r2SCAN+rVV10 predicts that Al-Si-Hf-O-N glass (cation ratio Al:Si:Hf = 49:28:23, N/(N+O) = 0.43) (remark: a learned potential made the glass) has a harmonic phonon specific heat at 100 K of 0.152 J/(g K), a harmonic phonon specific heat at 150 K of 0.251 J/(g K), a harmonic phonon specific heat at 200 K of 0.338 J/(g K), a harmonic phonon specific heat at 250 K of 0.411 J/(g K), a harmonic phonon specific heat at 300 K of 0.469 J/(g K) and a harmonic phonon specific heat at 400 K of 0.551 J/(g K). r²SCAN gives amorphous Fe57B20Hf13Co10 (remark: a learned potential made the glass) a harmonic phonon specific heat at 100 K of 0.186 J/(g K), a harmonic phonon specific heat at 150 K of 0.256 J/(g K), a harmonic phonon specific heat at 200 K of 0.299 J/(g K), a harmonic phonon specific heat at 250 K of 0.325 J/(g K), a harmonic phonon specific heat at 300 K of 0.343 J/(g K) and a harmonic phonon specific heat at 400 K of 0.363 J/(g K). r²SCAN predicts that W–Si–N glass (36 at.% W, 14 at.% Si and 50 at.% N) (remark: a learned potential made the glass) has a harmonic phonon specific heat at 500 K of 0.282 J/(g K) and a harmonic phonon specific heat at 600 K of 0.293 J/(g K). r²SCAN predicts that non-crystalline Co–Al–Fe–B (41 at.% Co, 20 at.% Al, 15 at.% Fe and 24 at.% B) (remark: a learned potential made the glass) has a harmonic phonon specific heat at 100 K of 0.233 J/(g K), a harmonic phonon specific heat at 150 K of 0.347 J/(g K), a harmonic phonon specific heat at 200 K of 0.423 J/(g K), a harmonic phonon specific heat at 250 K of 0.472 J/(g K), a harmonic phonon specific heat at 300 K of 0.506 J/(g K) and a harmonic phonon specific heat at 400 K of 0.546 J/(g K). r2SCAN+rVV10 gives SiNOH glass (atomic ratio Si:N:O:H = 30:20:10:40, 2.102 g/cm3) (remark: a learned potential made the glass) a harmonic phonon specific heat at 100 K of 0.280 J/(g K), a harmonic phonon specific heat at 150 K of 0.443 J/(g K), a harmonic phonon specific heat at 200 K of 0.597 J/(g K), a harmonic phonon specific heat at 250 K of 0.744 J/(g K), a harmonic phonon specific heat at 300 K of 0.876 J/(g K) and a harmonic phonon specific heat at 400 K of 1.09 J/(g K). r2SCAN+rVV10 predicts that Si-O-N glass (N/(N+O) = 0.2) (remark: a learned potential made the glass) has a harmonic phonon specific heat at 100 K of 0.230 J/(g K), a harmonic phonon specific heat at 150 K of 0.382 J/(g K), a harmonic phonon specific heat at 200 K of 0.513 J/(g K), a harmonic phonon specific heat at 250 K of 0.626 J/(g K), a harmonic phonon specific heat at 300 K of 0.721 J/(g K) and a harmonic phonon specific heat at 400 K of 0.868 J/(g K). r2SCAN+rVV10 predicts that Si-B-O-N glass (cation ratio Si:B = 82:18, N/(N+O) = 0.25) (remark: a learned potential made the glass; the cells have voids) has a harmonic phonon specific heat at 100 K of 0.231 J/(g K), a harmonic phonon specific heat at 150 K of 0.384 J/(g K), a harmonic phonon specific heat at 200 K of 0.519 J/(g K), a harmonic phonon specific heat at 250 K of 0.636 J/(g K), a harmonic phonon specific heat at 300 K of 0.737 J/(g K) and a harmonic phonon specific heat at 400 K of 0.892 J/(g K). r2SCAN+rVV10 gives Ge–Sb–Se glass (50 at.% Ge, 11 at.% Sb and 39 at.% Se) (remark: a learned potential made the glass) a harmonic phonon specific heat at 100 K of 0.217 J/(g K), a harmonic phonon specific heat at 150 K of 0.259 J/(g K), a harmonic phonon specific heat at 200 K of 0.279 J/(g K), a harmonic phonon specific heat at 250 K of 0.289 J/(g K), a harmonic phonon specific heat at 300 K of 0.295 J/(g K) and a harmonic phonon specific heat at 400 K of 0.301 J/(g K). r2SCAN+rVV10 gives amorphous Ge35S50Te15 (remark: a learned potential made the glass) a harmonic phonon specific heat at 100 K of 0.235 J/(g K), a harmonic phonon specific heat at 150 K of 0.298 J/(g K), a harmonic phonon specific heat at 200 K of 0.336 J/(g K), a harmonic phonon specific heat at 250 K of 0.358 J/(g K), a harmonic phonon specific heat at 300 K of 0.373 J/(g K) and a harmonic phonon specific heat at 400 K of 0.388 J/(g K). r2SCAN+rVV10 predicts that HfTaOx glass (Hf:Ta = 69:31) (remark: a learned potential made the glass) has a harmonic phonon specific heat at 500 K of 0.327 J/(g K) and a harmonic phonon specific heat at 600 K of 0.338 J/(g K). r2SCAN+rVV10 gives amorphous Ga94Hf6 oxide (remark: a learned potential made the glass) a harmonic phonon specific heat at 500 K of 0.554 J/(g K) and a harmonic phonon specific heat at 600 K of 0.574 J/(g K). r2SCAN+rVV10 predicts that Ge–Se–S glass (6 at.% Ge, 37 at.% Se and 57 at.% S) (remark: a learned potential made the glass) has a harmonic phonon specific heat at 100 K of 0.284 J/(g K), a harmonic phonon specific heat at 150 K of 0.352 J/(g K), a harmonic phonon specific heat at 200 K of 0.394 J/(g K), a harmonic phonon specific heat at 250 K of 0.419 J/(g K), a harmonic phonon specific heat at 300 K of 0.436 J/(g K) and a harmonic phonon specific heat at 400 K of 0.454 J/(g K). r2SCAN+rVV10 gives Si-Zr-O-N glass (cation ratio Si:Zr = 89:11, N/(N+O) = 0.4) (remark: a learned potential made the glass) a harmonic phonon specific heat at 100 K of 0.201 J/(g K), a harmonic phonon specific heat at 150 K of 0.339 J/(g K), a harmonic phonon specific heat at 200 K of 0.460 J/(g K), a harmonic phonon specific heat at 250 K of 0.563 J/(g K), a harmonic phonon specific heat at 300 K of 0.650 J/(g K) and a harmonic phonon specific heat at 400 K of 0.780 J/(g K). r2SCAN+rVV10 gives amorphous Ge44Sb19Se37 (remark: a learned potential made the glass) a harmonic phonon specific heat at 100 K of 0.211 J/(g K), a harmonic phonon specific heat at 150 K of 0.250 J/(g K), a harmonic phonon specific heat at 200 K of 0.268 J/(g K), a harmonic phonon specific heat at 250 K of 0.277 J/(g K), a harmonic phonon specific heat at 300 K of 0.283 J/(g K) and a harmonic phonon specific heat at 400 K of 0.288 J/(g K). r2SCAN+rVV10 predicts that B-Si-O-N glass (cation ratio B:Si = 60:40, N/(N+O) = 0.15) (remark: a learned potential made the glass) has a harmonic phonon specific heat at 100 K of 0.289 J/(g K), a harmonic phonon specific heat at 150 K of 0.442 J/(g K), a harmonic phonon specific heat at 200 K of 0.579 J/(g K), a harmonic phonon specific heat at 250 K of 0.701 J/(g K), a harmonic phonon specific heat at 300 K of 0.807 J/(g K) and a harmonic phonon specific heat at 400 K of 0.979 J/(g K). r2SCAN+rVV10 predicts that amorphous Ge25Se38Te37 (remark: a learned potential made the glass) has a harmonic phonon specific heat at 100 K of 0.191 J/(g K), a harmonic phonon specific heat at 150 K of 0.222 J/(g K), a harmonic phonon specific heat at 200 K of 0.237 J/(g K), a harmonic phonon specific heat at 250 K of 0.245 J/(g K), a harmonic phonon specific heat at 300 K of 0.250 J/(g K) and a harmonic phonon specific heat at 400 K of 0.255 J/(g K). r2SCAN+rVV10 predicts that amorphous Ta59Sr18Zr18Si5 oxide (remark: a learned potential made the glass) has a harmonic phonon specific heat at 100 K of 0.148 J/(g K), a harmonic phonon specific heat at 150 K of 0.214 J/(g K), a harmonic phonon specific heat at 200 K of 0.266 J/(g K), a harmonic phonon specific heat at 250 K of 0.304 J/(g K), a harmonic phonon specific heat at 300 K of 0.333 J/(g K) and a harmonic phonon specific heat at 400 K of 0.372 J/(g K). r2SCAN+rVV10 predicts that ZnMgHfInOx glass (Zn:Mg:Hf:In = 46:28:21:5) (remark: a learned potential made the glass) has a harmonic phonon specific heat at 500 K of 0.506 J/(g K) and a harmonic phonon specific heat at 600 K of 0.520 J/(g K). r2SCAN+rVV10 predicts that amorphous Si61Sr39 oxide (remark: a learned potential made the glass) has a harmonic phonon specific heat at 500 K of 0.701 J/(g K) and a harmonic phonon specific heat at 600 K of 0.737 J/(g K). r²SCAN gives non-crystalline Ni–Hf–P (45 at.% Ni, 31 at.% Hf and 24 at.% P) (remark: a learned potential made the glass) a harmonic phonon specific heat at 100 K of 0.161 J/(g K), a harmonic phonon specific heat at 150 K of 0.207 J/(g K), a harmonic phonon specific heat at 200 K of 0.233 J/(g K), a harmonic phonon specific heat at 250 K of 0.247 J/(g K), a harmonic phonon specific heat at 300 K of 0.256 J/(g K) and a harmonic phonon specific heat at 400 K of 0.266 J/(g K). r2SCAN+rVV10 gives TiNbAlOx glass (Ti:Nb:Al = 68:18:14) (remark: a learned potential made the glass) a harmonic phonon specific heat at 100 K of 0.225 J/(g K), a harmonic phonon specific heat at 150 K of 0.367 J/(g K), a harmonic phonon specific heat at 200 K of 0.481 J/(g K), a harmonic phonon specific heat at 250 K of 0.569 J/(g K), a harmonic phonon specific heat at 300 K of 0.634 J/(g K) and a harmonic phonon specific heat at 400 K of 0.720 J/(g K). r2SCAN+rVV10 predicts that SiCN glass (atomic ratio Si:C:N = 17:77:6, 2.705 g/cm3) (remark: a learned potential made the glass; the alloy has partly unmixed) has a harmonic phonon specific heat at 100 K of 0.141 J/(g K), a harmonic phonon specific heat at 150 K of 0.292 J/(g K), a harmonic phonon specific heat at 200 K of 0.449 J/(g K), a harmonic phonon specific heat at 250 K of 0.598 J/(g K), a harmonic phonon specific heat at 300 K of 0.735 J/(g K) and a harmonic phonon specific heat at 400 K of 0.960 J/(g K). r2SCAN+rVV10 gives SnInWOx glass (Sn:In:W = 44:36:20) (remark: a learned potential made the glass) a harmonic phonon specific heat at 100 K of 0.155 J/(g K), a harmonic phonon specific heat at 150 K of 0.225 J/(g K), a harmonic phonon specific heat at 200 K of 0.279 J/(g K), a harmonic phonon specific heat at 250 K of 0.319 J/(g K), a harmonic phonon specific heat at 300 K of 0.349 J/(g K) and a harmonic phonon specific heat at 400 K of 0.389 J/(g K). r²SCAN gives non-crystalline Fe–B (72 at.% Fe and 28 at.% B) (remark: a learned potential made the glass) a harmonic phonon specific heat at 100 K of 0.227 J/(g K), a harmonic phonon specific heat at 150 K of 0.335 J/(g K), a harmonic phonon specific heat at 200 K of 0.404 J/(g K), a harmonic phonon specific heat at 250 K of 0.450 J/(g K), a harmonic phonon specific heat at 300 K of 0.480 J/(g K) and a harmonic phonon specific heat at 400 K of 0.517 J/(g K).